Calculated properties

HSE06 gives Ag2BGaO4 in I-4 a volume of 11.3 Å³ per atom.
r²SCAN gives Ag2BrF3Pd in Amm2 a lowest optical phonon at the zone centre (negative if imaginary) of -31.93 cm⁻¹.